{"formula": "TiGe", "sg": "P6₃/mmc", "xc": "HISS+SOC", "calculated band gap [eV]": 0.00}
{"formula": "Mg₄PdSn", "sg": "I422", "case": "on the lattice of Mg4PdAl", "xc": "revTPSS", "density of states within about 0.2 eV of the Fermi level [states/eV per atom]": 0.407}